Simulation summary

Compound & Symmetry & Theory & ρ [g/cm^3] & Energy relative to the most stable decomposition products [meV per atom] & E_coh [eV/atom] & DOS at E_F [per eV per atom] \\
\hline
AlZr₂N & P6₃/mmc & r2SCAN+rVV10 & 5.69 & 56 & 6.35 & 0.37 \\
OsLi₂Si & P4/nmm & DFT-r2SCAN & 7.38 & -47 & 4.29 & 0.31 \\